Calculated properties

Formula	Space group	Theory	Square root of the mean-square Fermi velocity [×10⁶ m/s]	Allen–Dynes logarithmically averaged phonon energy [meV]	α²F(ω)/ω-weighted RMS phonon energy [meV]	λ⟨(ħω)²⟩ [meV²]	Phonon energy at which the cumulative electron-phonon coupling λ(ω) reaches half its total [meV]	Phonon cutoff energy [meV]
ThRhGa	P-62m	PBEsol + SOC	0.37	12	14	74	13	26